Computed values

At the DD-RSH-CAM (Thomas-Fermi range) level, amorphous In-Ga-Mg-O (In:Ga:Mg = 1:1:1) (remark: a learned potential made the glass; not checked against measurements; this method's gaps are too wide, to judge by measurements on In-Ga-Zn oxides; larger cells give narrower gaps) shows a calculated gap with tail states of 4.80 eV.

According to r2SCAN meta-GGA, amorphous SnZnO_x with Sn/Zn = 1/1 (atomic ratio) (remark: a learned potential made the glass; not checked against measurements; this method's gaps are too narrow, to judge by measurements on In-Ga-Zn oxides; larger cells give narrower gaps) has a calculated gap with tail states of 1.21 eV.

At the r2SCAN meta-GGA level, amorphous In-Ga-Zn-O (In:Ga:Zn = 4:1:1) (remark: a learned potential made the glass; this method's gaps are too narrow, to judge by measurements; larger cells give narrower gaps) shows a calculated gap with tail states of 1.17 eV.

According to HSE06 hybrid DFT, amorphous InSnO_x with In/Sn = 1/1 (atomic ratio) (remark: a learned potential made the glass; not checked against measurements; this method's gaps are too narrow, to judge by measurements on In-Ga-Zn oxides; larger cells give narrower gaps) has a calculated gap with tail states of 2.04 eV.

At the DD-PBE0 on r2SCAN+rVV10 cells level, amorphous Nb2O5 (remark: a learned potential made the glass) shows a calculated gap with tail states of 4.53 eV.

According to HISS, amorphous In-Ga-Zn-O (In:Ga:Zn = 5:1:3) (remark: a learned potential made the glass; larger cells give narrower gaps) has a calculated gap with tail states of 3.05 eV.

According to DD-RSH-CAM (Thomas-Fermi range), amorphous In-Sn-Zn-O (In:Sn:Zn = 1:1:1) (remark: a learned potential made the glass; not checked against measurements; this method's gaps are too wide, to judge by measurements on In-Ga-Zn oxides; larger cells give narrower gaps) has a calculated gap with tail states of 3.64 eV.

According to HISS, amorphous InGaO_x with In/Ga = 1/5 (atomic ratio) (remark: a learned potential made the glass; larger cells give narrower gaps) has a calculated gap with tail states of 4.13 eV.

According to DD-PBE0, amorphous SnO2 (remark: a learned potential made the glass; not checked against measurements; larger cells give narrower gaps) has a calculated gap with tail states of 2.80 eV.

According to DD-PBE0, amorphous GaZnO_x with Ga/Zn = 1/1 (atomic ratio) (remark: a learned potential made the glass; larger cells give narrower gaps) has a calculated gap with tail states of 4.21 eV.

At the DD-PBE0 on r2SCAN+rVV10 cells level, InGaZnO₄ in the amorphous state (remark: a learned potential made the glass) shows a calculated gap with tail states of 3.38 eV.

At the PBEsol on r2SCAN+rVV10 cells level, amorphous Al2SiO5 (remark: a learned potential made the glass) shows a calculated gap with tail states of 3.92 eV.

At the DD-RSH-CAM (Thomas-Fermi range) level, amorphous In-Ga-Zn-O (In:Ga:Zn = 4:2:3) (remark: a learned potential made the glass; this method's gaps are too wide, to judge by measurements; larger cells give narrower gaps) shows a calculated gap with tail states of 3.87 eV.

According to G0W0@r2SCAN, amorphous In-Ga-Zn-O (In:Ga:Zn = 1:3:2) (remark: a learned potential made the glass; larger cells give narrower gaps) has a calculated gap with tail states of 3.39 eV.

According to DD-PBE0, amorphous SnZnO_x with Sn/Zn = 1/2 (atomic ratio) (remark: a learned potential made the glass; not checked against measurements; larger cells give narrower gaps) has a calculated gap with tail states of 3.26 eV.

According to DD-PBE0, amorphous In-Zn oxide (In:Zn = 1:1) (remark: a learned potential made the glass; larger cells give narrower gaps) has a calculated gap with tail states of 2.64 eV.

According to DD-RSH-CAM (Thomas-Fermi range), amorphous In-Ga-Zn oxide (In:Ga:Zn = 3:2:1) (remark: a learned potential made the glass; this method's gaps are too wide, to judge by measurements; larger cells give narrower gaps) has a calculated gap with tail states of 4.04 eV.

At the DD-PBE0 on r2SCAN+rVV10 cells level, LaAlO₃ in the amorphous state (remark: a learned potential made the glass) shows a calculated gap with tail states of 6.30 eV.

According to DD-RSH-CAM (Thomas-Fermi range), amorphous InScO_x with In/Sc = 5/1 (atomic ratio) (remark: a learned potential made the glass; not checked against measurements; this method's gaps are too wide, to judge by measurements on In-Ga-Zn oxides; larger cells give narrower gaps) has a calculated gap with tail states of 3.77 eV.

According to r2SCAN on r2SCAN+rVV10 cells, ZrO₂ in the amorphous state (remark: a learned potential made the glass) has a calculated gap with tail states of 4.10 eV.

According to DD-PBE0, amorphous InZnO_x with In/Zn = 1/2 (atomic ratio) (remark: a learned potential made the glass; larger cells give narrower gaps) has a calculated gap with tail states of 2.72 eV.

According to HISS, amorphous InAlO_x with In/Al = 2/1 (atomic ratio) (remark: a learned potential made the glass; not checked against measurements; larger cells give narrower gaps) has a calculated gap with tail states of 3.61 eV.

According to G0W0@r2SCAN, amorphous In2O3 (remark: a learned potential made the glass; larger cells give narrower gaps) has a calculated gap with tail states of 2.14 eV.

According to G0W0@r2SCAN, amorphous InGaO_x with In/Ga = 1/2 (atomic ratio) (remark: a learned potential made the glass; larger cells give narrower gaps) has a calculated gap with tail states of 3.40 eV.

According to DD-PBE0 on r2SCAN+rVV10 cells, CaMgSi₂O₆ in the amorphous state (remark: a learned potential made the glass) has a calculated gap with tail states of 7.95 eV.

At the HISS level, amorphous InMgO_x with In/Mg = 5/1 (atomic ratio) (remark: a learned potential made the glass; not checked against measurements; larger cells give narrower gaps) shows a calculated gap with tail states of 3.05 eV.

According to DD-PBE0, amorphous In-Ga-Zn oxide (In:Ga:Zn = 2:3:1) (remark: a learned potential made the glass; larger cells give narrower gaps) has a calculated gap with tail states of 3.68 eV.

According to DD-PBE0, amorphous In-Ga-Zn-O (In:Ga:Zn = 1:1:2) (remark: a learned potential made the glass; larger cells give narrower gaps) has a calculated gap with tail states of 3.48 eV.

According to HSE06 hybrid DFT, amorphous In-Ga-Sn oxide (In:Ga:Sn = 4:1:1) (remark: a learned potential made the glass; not checked against measurements; this method's gaps are too narrow, to judge by measurements on In-Ga-Zn oxides; larger cells give narrower gaps) has a calculated gap with tail states of 2.17 eV.

According to HISS, amorphous In-Ga-Zn-O (In:Ga:Zn = 1:1:4) (remark: a learned potential made the glass; larger cells give narrower gaps) has a calculated gap with tail states of 3.27 eV.

According to G0W0@r2SCAN, amorphous InGaO_x with In/Ga = 2/1 (atomic ratio) (remark: a learned potential made the glass; larger cells give narrower gaps) has a calculated gap with tail states of 2.74 eV.

According to G0W0@r2SCAN, amorphous In-Ga-Zn oxide (In:Ga:Zn = 2:1:3) (remark: a learned potential made the glass; larger cells give narrower gaps) has a calculated gap with tail states of 2.57 eV.